Calculated properties

Task: estimate the HSE06-D3(BJ)//r2SCAN+rVV10 result for the reaction Hf* + 4 F* + SiBr4(g) → Hf vacancy + HfF3Br(g) + SiFBr3(g) at a top Hf atom (originally bonded to 6 F) on (100)-oriented HfF4 surface (lateral cell area of 1.52 nm²) (remark: r2SCAN+rVV10 missed its lab check on which materials etch).
Answer: overall reaction energy per atom removed 2.93 eV

Q: What does r2SCAN+rVV10 give for the reaction La* + 3 F* + 2 CH4(g) → La vacancy + LaF(CH3)2(g) + 2 HF(g) at a top La atom (originally bonded to 9 F) on (0001)-oriented LaF3 surface (lateral cell area of 1.33 nm²) (remark: this method missed its lab check on which materials etch)?
A: The overall reaction energy per atom removed is 12.04 eV.

Q: What does r2SCAN+rVV10 give for the reaction Fe* + 2 Cl* + 2 Hacac(g) → Fe vacancy + Fe(acac)2(g) + 2 HCl(g) at a top Fe atom (originally bonded to 5 Cl) on (10-14)-oriented FeCl2 surface (lateral cell area of 1.50 nm²) (remark: this method missed its lab check on which materials etch; includes a rearrangement of the surface; the vacancy's form may be peculiar to r2SCAN+rVV10)?
A: The overall reaction energy per atom removed is 1.83 eV.

Task: estimate the rev-vdW-DF2//r2SCAN+rVV10 result for the reaction Sn* + 4 F* + 3 HCl(g) → Sn vacancy + SnFCl3(g) + 3 HF(g) at a top Sn atom (originally bonded to 5 O and 1 F) on fluorinated rutile SnO2(110), with 9.3 F per nm² (1.29 nm² cell) (remark: r2SCAN+rVV10 missed its lab check on which materials etch; sensitive to the slab's thickness).
Answer: overall reaction energy per atom removed 3.55 eV

Q: What does ωB97M-V//r2SCAN+rVV10 give for the etch reaction AlF3(s) + 3 Hacac(g) → Al(acac)3(g) + 3 HF(g) of bulk solid phase of AlF3 [R-3c] (remark: only r2SCAN+rVV10 has a lab check's verdict)?
A: The overall reaction energy per atom removed is 1.91 eV.

Q: What does ωB97M-V//r2SCAN+rVV10 give for the reaction Zn* + 2 F* + 2 SiCl4(g) → ZnCl2(g) + 2 SiFCl3(g) at the added Zn atom (originally bonded to 5 F) on ZnF2(110) with one added ZnF2 unit (1.65 nm² cell) (remark: r2SCAN+rVV10 missed its lab check on which materials etch)?
A: The overall reaction energy per atom removed is 0.01 eV.

Q: What does rev-vdW-DF2//r2SCAN+rVV10 give for the reaction In* + 3 HCl(g) + PMe3(g) → In vacancy holding 3 H + InCl3(PMe3)(g) at a top In atom (originally bonded to 5 O) on bare bixbyite In2O3(111) (1.78 nm² cell) (remark: not checked against measurements; the last uptake includes an O atom's return to its site)?
A: The overall reaction energy per atom removed is -2.68 eV.

Task: estimate the RPBE//r2SCAN+rVV10 result for the reaction Ni* + 2 F* + HCl(g) → Ni vacancy + NiFCl(g) + HF(g) at a top Ni atom (originally bonded to 5 F) on (110)-oriented NiF2 surface (lateral cell area of 1.20 nm²) (remark: r2SCAN+rVV10 missed its lab check on which materials etch).
Answer: overall reaction energy per atom removed 2.15 eV

Task: estimate the r2SCAN+rVV10 result for the reaction Al* + 3 F* + CH3COOH(g) → Al vacancy + AlF2(CH3COO)(g) + HF(g) at a top Al atom (originally bonded to 3 O and 3 F) on fluorinated α-Al2O3(0001), with 15.3 F per nm² (1.37 nm² cell) (remark: this method missed its lab check on which materials etch).
Answer: overall reaction energy per atom removed 4.36 eV

Q: What does HSE06-D3(BJ)//r2SCAN+rVV10 give for the reaction In* + 3 F* + 2 CH4(g) → In vacancy + InF(CH3)2(g) + 2 HF(g) at a top In atom (originally bonded to 6 F) on (01-12)-oriented InF3 surface (lateral cell area of 1.17 nm²) (remark: r2SCAN+rVV10 missed its lab check on which materials etch)?
A: The overall reaction energy per atom removed is 5.95 eV.

Q: What does ωB97M-V//r2SCAN+rVV10 give for the reaction Y* + 3 F* + HNMe2(g) → Y vacancy + YF2(NMe2)(g) + HF(g) at a top Y atom (originally bonded to 8 F) on YF3(010) (1.66 nm² cell) (remark: r2SCAN+rVV10 missed its lab check on which materials etch)?
A: The overall reaction energy per atom removed is 8.07 eV.

Q: What does r2SCAN+rVV10 give for the reaction Zr* + 4 F* + CH3OH(g) → Zr vacancy + ZrF3(OCH3)(g) + HF(g) at a top Zr atom (originally bonded to 6 F) on β-phase ZrF4(100) (lateral cell area of 1.54 nm²) (remark: this method missed its lab check on which materials etch)?
A: The overall reaction energy per atom removed is 3.83 eV.